First-principles data

Q: What does DD-r²SCAN give for the vacancy-S pair (v_O–S_O) in m-hafnium oxide (O sites: CN = 3 to Hf, d_avg = 2.08 Å, and CN = 3 to Hf, d_avg = 2.08 Å, M = 0 μB (q = +2), 1 μB (q = +1), metastable at q = +1) (remark: it has rearranged away from the named sites; the host also self-traps holes; such values missed their lab check)?
A: The emission FWHM at 0 K for hole capture in charge state +1 is 0.50 eV.

Q: What does r2SCAN meta-GGA give for an O atom (bonded to 4 In; 3.48 Å from the defect) at an O vacancy holding one H (charge -1; as H on metal; the missing O was bonded to 4 In; nearest metals In at 2.0 Å, In at 2.3 Å, In at 2.3 Å, In at 2.3 Å and In at 3.6 Å) in amorphous In-Ga oxide (In:Ga = 3:1) (remark: not checked against measurements; a learned potential made the glass; it may ionize in a larger cell; metals trap two of the electrons, and in HSE06 such forms are almost never as stable as charge +1; without the cell's charged background, about 0.2 eV higher per unit of positive charge; with the core hole its sign may differ)?
A: The ΔE_B(O 1s, initial state) with respect to the pristine-film O average is -0.04 eV and the change in the atom's initial-state O 1s binding energy on introducing the defect is 0.07 eV.

Task: estimate the ωB97M-V/SMD//B3LYP-D4 result for the aqueous cleavage of the In-O bond of In(OH)2(H2O)-OGa(OH)2(H2O) (a cluster model of an oxide of In, Ga, Zn or Sn, such as IGZO or ITO) by HF with H3O⁺ (3 additional explicit water molecules, 1 M preassociated etchant, incoming ligand binds to the metal first) (remark: this method missed its lab check; the metal has fewer neighbors than in many solids, so may react far more easily than its film; the metal may hold too few waters; ωB97M-V's barriers on metals are below measured ones; forms with a further bridge, which can be much lower, were left out).
Answer: activation free energy at 25 °C (largest rise from the reactants or any earlier minimum) 45.3 kJ/mol and log10 of the Eyring rate constant per bond (s⁻¹) at 25 °C and 1 M preassociated etchant 4.9

Task: estimate the r²SCAN+rVV10 result for the short-circuited Pt/PbZr0.5Ti0.5O3/Pt heterostructure (tetragonal P4mm film, all layers (001)-oriented) (16 cation planes thick, ending in (Zr,Ti)O2 below and PbO above, ordered alloy, fcc Pt strained to fit the film, abrupt single-domain model, polarized away from the top interface, planes counted from the interface that the polarization points away from) (remark: not checked against measurements).
Answer: layer-resolved out-of-plane cation–anion polar shift (cation layer 7) 0.43 angstrom, layer-resolved out-of-plane cation–anion polar shift (cation layer 8) 0.32 angstrom, layer-resolved out-of-plane cation–anion polar shift (cation layer 9) 0.43 angstrom, layer-resolved out-of-plane cation–anion polar shift (cation layer 10) 0.32 angstrom, layer-resolved out-of-plane cation–anion polar shift (cation layer 11) 0.43 angstrom and layer-resolved out-of-plane cation–anion polar shift (cation layer 12) 0.32 angstrom